{"compound": "Si(111), with one H on each top Si atom", "system": "surface Si atom (bonded to 3 Si, and to Mo of the adsorbate; level with the adsorbate-free surface's top heavy atom) beside the adsorbed product of the step Si-H* + MoO2Cl2 → Si-MoO2Cl* + HCl, coverage 0.87 per nm²", "method": "r²SCAN+rVV10", "remark": "the product may have lower forms", "Si-Si bond distance [Å]": 2.35, "Si–Mo bond length to the adsorbate [Å]": 2.55}